When a Ga vacancy near the interface of HfO2 on GaAs(110) (7.1 Å into the GaAs from interface 2, the lower (110) face of GaAs against HfO2, at a site bonded to 4 As) is calculated with hybrid DFT (HSE06) (remark: one site in one model; this method missed its lab check), the spacing of the (q/q−1) and (q+1/q) charge transition levels, U_eff = ε(q/q−1) − ε(q+1/q), at q = -2 is 0.32 eV. We ran TASK on a near-interface V_C for SiO2 on polar-face 4H-SiC (model 3) (3.2 Å from interface 2 toward the 4H-SiC bulk, C face (000-1) of 4H-SiC in contact with SiO2, Si-coordinated site, CN = 4) (remark: one site in one model; a nearby site is lower; a lower state of another sort isn't counted; includes a wider rearrangement of the stack; involves a charge that breaks a bond of the interface's own; the same calculation in HSE06 missed its lab check) and found that its spacing of the (q/q−1) and (q+1/q) charge transition levels, U_eff = ε(q/q−1) − ε(q+1/q), at q = +1 is -0.37 eV.